Computed values

tetragonal Sc2Mn3RhSi4 (P-4m2, tetragonal)
functional: r2SCAN meta-GGA
Si 3p PDOS per atom integrated over occupied states: 3.1
Si 3p-band center vs. EF (occupied states): -3.79 eV

orthorhombic Y2NiSb (Pnma, orthorhombic)
functional: r2SCAN meta-GGA
Y 4d PDOS per atom integrated over occupied states: 2.1
Y 4d-band center vs. EF (occupied states): -2.20 eV
Ni 3d PDOS per atom integrated over occupied states: 8.9
Ni 3d-band center vs. EF (occupied states): -1.94 eV
Sb 5s PDOS per atom integrated over occupied states: 1.5
Sb 5s-band center vs. EF (occupied states): -9.99 eV